First-principles data

| Crystal | Case | Method | Remark | Result |
|---|---|---|---|---|
| LaScO3 crystallized in a perovskite lattice | (001) film at +1% biaxial strain, space group P21/m | GGA-PBEsol | not checked against measurements | theoretical bandgap energy 3.92 eV |
| tetragonal (P42/nmc) HfO2 with Sc on 18.8% of the cation sites and compensating vacancies on 4.69% of the O sites | stress-free, one quasi-random Hf26Sc6O61 cell | HSE06 on r²SCAN+rVV10 geometries | not checked against measurements; the tetragonal cell is distorted, and is tetragonal only on average; nearer to cubic than to tetragonal | theoretical bandgap energy (counting any defect levels) 5.93 eV |
| LaLuO3 crystallized in a perovskite lattice | (001) film at -3% biaxial strain, space group P21/m | r²SCAN+rVV10 | not checked against measurements; 4f levels left out | theoretical bandgap energy 5.10 eV |
| GdScO3 crystallized in a perovskite lattice | (001) film at -2% biaxial strain, space group P21/m | HSE06 on r²SCAN+rVV10 geometries | not checked against measurements; 4f levels left out | theoretical bandgap energy 6.23 eV |
| 180° domain wall parallel to (11-20) in BN (wurtzite, P6_3mc) | the armchair inversion boundary, at +4% biaxial strain across the polar axis | HSE06 on r²SCAN+rVV10 geometries | not checked against measurements; small changes of the gap are unreliable | theoretical bandgap energy (of a single domain, on the supercell's k-mesh) 6.70 eV; theoretical bandgap energy (with the walls, on the supercell's k-mesh) 6.67 eV; valence band maximum referenced to the monodomain VBM -0.03 eV; conduction band edge relative to a single domain's -0.06 eV |
| substoichiometric polar Pca2_1 HfO2 with uncompensated oxygen vacancies occupying 6.25% of the O sublattice | stress-free, Hf32O60 cell, uniform polarization reversal with the polar and spacer layers swapping roles | HSE06 on r²SCAN+rVV10 geometries | - | theoretical bandgap energy (at the transition state) 1.34 eV |
| BaCeO3 with the defect pyrochlore structure | stress-free, space group Fd-3m | HSE06 on r²SCAN+rVV10 geometries | not checked against measurements; the defect-pyrochlore cell's phonons weren't tested | theoretical bandgap energy 1.89 eV |
| polar orthorhombic (Pca21) HfO2 with Gd on 12.5% of the cation sites and Nb on 12.5% of the cation sites | stress-free, one quasi-random Hf24Gd4Nb4O64 cell | r²SCAN | not checked against measurements; 4f levels left out | theoretical bandgap energy (counting any defect levels) 3.48 eV |
| wurtzite Ga0.75Sc0.25N with Lu on 4.17% of the cation sites | stress-free, one quasi-random Ga34Sc12Lu2N48 cell | HSE | this method missed its lab check | theoretical bandgap energy (counting any defect levels) 3.61 eV |
| polar orthorhombic (Pca21) Hf0.5Zr0.5O2 with Y on 6.25% of the cation sites, Sc on 6.25% of the cation sites and compensating vacancies on 3.12% of the O sites | stress-free, one quasi-random Hf14Zr14Y2Sc2O62 cell | HSE | not checked against measurements; the polar phase is strongly distorted | theoretical bandgap energy (counting any defect levels) 5.40 eV |
| Ca-doped SrTiO3 perovskite (4 Ca replacing Sr per 8 f.u.) | one quasi-random cell, (001) film at -1% biaxial strain, space group Pm | LDA | not checked against measurements; for one orientation of the dopants | theoretical bandgap energy 2.17 eV |
| rutile TiO2 with 2 Ti replaced by Al and 1 oxygen vacancy in a supercell of 8 formula units | lowest arrangement found, (001) film clamped to the lattice of RuO2, space group Cm | HSE06 on r²SCAN+rVV10 geometries | not checked against measurements | theoretical bandgap energy 3.85 eV |
| Ce-doped t-Hf0.5Zr0.5O2 (P42/nmc, 6.25% Ce on cation sites) | clamped to the polar phase's (111) plane at 0% biaxial strain, in its own lowest orientation, one quasi-random Hf15Zr15Ce2O64 cell | HSE06 on r²SCAN+rVV10 geometries | not checked against measurements | theoretical bandgap energy (counting any defect levels) 4.28 eV |
| AlN:Li,V (16.7 and 16.7 cat%, respectively), layered hexagonal structure with the layers fixed flat | stress-free, one quasi-random Al32Li8V8N48 cell | r²SCAN | the same calculation in HSE06 missed its lab check; a structure wasn't relaxed in its final electronic state; an electronic state is unsure; a structure has almost no gap, so the k-mesh may be too coarse | theoretical bandgap energy (counting any defect levels) 0.05 eV |
| baddeleyite-type (P21/c) Hf0.75Zr0.25O2 with 6.25% of O sites left empty and no charge compensation of the vacancies | stress-free, one quasi-random Hf24Zr8O60 cell | r²SCAN | not checked against measurements | theoretical bandgap energy (counting any defect levels) 1.02 eV |
| HfO2 in space group Pca2₁ (No. 29) | (101) film at -2% biaxial strain, uniform polarization reversal with oxygen crossing the cation planes, through Pbcm | HSE06 on r²SCAN+rVV10 geometries | - | theoretical bandgap energy (at the transition state) 5.97 eV |